First-principles data

| Crystal | Space group | System | Functional | Conduction band minimum below the vacuum level [eV] |
|---|---|---|---|---|
| SnGe2 | Imma | (001) slab, slab thickness 9.0 Å, H-passivated | DFT-HSE06 | 3.68 |